Computed values

underdense amorphous InGaZnO4 of density 5.53 g/cm³, Ga atom (bonded to 4 O; 2.90 Å from the defect) at an O vacancy (charge 0; the missing O was bonded to 2 In and 1 Ga; nearest metals In at 1.5 Å, In at 2.0 Å, Ga at 2.9 Å, Ga at 3.2 Å and In at 3.2 Å) by DFT-r2SCAN (remark: not checked against measurements; a learned potential made the glass; with the core hole its sign may differ) => initial-state Ga 1s binding-energy shift (relative to its element's mean in the defect-free film) 0.11 eV, initial-state Ga 1s binding-energy shift (relative to the same atom without the defect) 0.14 eV
amorphous Ga2O3 (a-Ga2O3), Ga atom (bonded to 4 O and 1 H; to 5 O without the defect; 1.85 Å from the defect) at an O vacancy holding one H (charge +1; as H on metal; the missing O was bonded to 3 Ga; nearest metals Ga at 1.8 Å, Ga at 1.8 Å, Ga at 2.6 Å, Ga at 3.1 Å and Ga at 3.4 Å) by DFT-r2SCAN (remark: not checked against measurements; a learned potential made the glass; without the cell's charged background, about 0.2 eV higher per unit of positive charge; with the core hole its sign may differ) => initial-state Ga 1s binding-energy shift (relative to its element's mean in the defect-free film) 0.69 eV, initial-state Ga 1s binding-energy shift (relative to the same atom without the defect) 0.72 eV
amorphous In-Ga-Zn oxide (In:Ga:Zn = 2:1:1), Ga atom (bonded to 4 O; 3.84 Å from the defect) at an O vacancy holding two H (charge +2; as one H on metal and a hydroxyl; the missing O was bonded to 1 In, 1 Ga and 1 Zn; nearest metals Ga at 1.8 Å, Zn at 2.1 Å, In at 2.1 Å, Ga at 3.0 Å and Zn at 3.6 Å) by DFT-r2SCAN (remark: not checked against measurements; a learned potential made the glass; includes a lasting rearrangement of the glass; without the cell's charged background, about 0.2 eV higher per unit of positive charge; with the core hole its sign may differ) => initial-state Ga 1s binding-energy shift (relative to its element's mean in the defect-free film) -0.05 eV, initial-state Ga 1s binding-energy shift (relative to the same atom without the defect) 0.11 eV
amorphous In-Ga-O with In:Ga = 1:2, Ga atom (bonded to 4 O; 3.27 Å from the defect) at an O vacancy (charge 0; the missing O was bonded to 4 In; nearest metals In at 1.9 Å, In at 2.1 Å, In at 2.2 Å, Ga at 3.3 Å and In at 3.6 Å) by DFT-r2SCAN (remark: not checked against measurements; a learned potential made the glass; with the core hole its sign may differ) => initial-state Ga 1s binding-energy shift (relative to its element's mean in the defect-free film) 0.25 eV, initial-state Ga 1s binding-energy shift (relative to the same atom without the defect) 0.09 eV
amorphous Ga-Zn oxide (Ga:Zn = 5:1), Ga atom (bonded to 5 O; 3.84 Å from the defect) at an O vacancy holding two H (charge +2; as one H on metal and a hydroxyl; the missing O was bonded to 2 Ga and 2 Zn; nearest metals Ga at 1.8 Å, Zn at 2.2 Å, Ga at 2.3 Å, Zn at 2.5 Å and Ga at 3.2 Å) by DFT-r2SCAN (remark: not checked against measurements; a learned potential made the glass; without the cell's charged background, about 0.2 eV higher per unit of positive charge; with the core hole its sign may differ) => initial-state Ga 1s binding-energy shift (relative to its element's mean in the defect-free film) -0.33 eV, initial-state Ga 1s binding-energy shift (relative to the same atom without the defect) 0.07 eV
a-InGaZnO (In:Ga:Zn = 1:4:1), Ga atom (bonded to 6 O; 2.56 Å from the defect) at an O vacancy holding two H (charge +2; as one H on metal and a hydroxyl; the missing O was bonded to 3 Ga; nearest metals Ga at 1.8 Å, Ga at 2.4 Å, Ga at 2.8 Å, Ga at 2.9 Å and Ga at 3.1 Å) by DFT-r2SCAN (remark: not checked against measurements; a learned potential made the glass; without the cell's charged background, about 0.2 eV higher per unit of positive charge; with the core hole its sign may differ) => initial-state Ga 1s binding-energy shift (relative to its element's mean in the defect-free film) -0.23 eV, initial-state Ga 1s binding-energy shift (relative to the same atom without the defect) 0.28 eV
amorphous In-Ga-Zn oxide (In:Ga:Zn = 1:3:2), Ga atom (bonded to 4 O; 3.43 Å from the defect) at an O vacancy holding one H (charge +1; as H on metal; the missing O was bonded to 1 In, 1 Ga and 2 Zn; nearest metals Ga at 1.7 Å, Zn at 2.1 Å, Zn at 2.3 Å, In at 2.8 Å and Ga at 3.5 Å) by DFT-r2SCAN (remark: not checked against measurements; a learned potential made the glass; without the cell's charged background, about 0.2 eV higher per unit of positive charge; with the core hole its sign may differ) => initial-state Ga 1s binding-energy shift (relative to its element's mean in the defect-free film) 0.01 eV, initial-state Ga 1s binding-energy shift (relative to the same atom without the defect) 0.03 eV
amorphous In-Ga-O with In:Ga = 3:1, Ga atom (bonded to 4 O; 3.00 Å from the defect) at an O vacancy (charge 0; the missing O was bonded to 2 In and 1 Ga; nearest metals Ga at 1.6 Å, In at 2.2 Å, In at 2.6 Å, Ga at 3.0 Å and In at 3.6 Å) by DFT-r2SCAN (remark: not checked against measurements; a learned potential made the glass; with the core hole its sign may differ) => initial-state Ga 1s binding-energy shift (relative to its element's mean in the defect-free film) 0.05 eV, initial-state Ga 1s binding-energy shift (relative to the same atom without the defect) 0.03 eV